First-principles data

Task: estimate the r2SCAN on HSE06 geometries result for S on O's site next to S on O's site in monoclinic HfO2 (P21/c) (charge -1, spin 1/2, on the O site with 3 Hf at a mean 2.08 Å and the O site with 3 Hf at a mean 2.08 Å, about C1 symmetry).
Answer: net unpaired spin on all hafnium atoms combined 0.64 electrons, net unpaired spin on all oxygen atoms combined 0.34 electrons and net unpaired spin on all sulfur atoms combined 0.02 electrons